{"compound": "rock-salt magnesium selenide", "space_group": "Fm-3m, no. 225", "system": "-0.75% axial strain in the [110] direction", "method": "HSE06@PBE", "calculated lowest direct band-gap energy E_dir [eV]": 3.363, "experimental value": "unstrained MgSe (zincblende, F-43m): band gap 4.0 eV"}
{"compound": "La2YLuO6", "space_group": "P3m1, no. 156", "method": "revPBE", "calculated lowest direct band-gap energy E_dir [eV]": 4.292}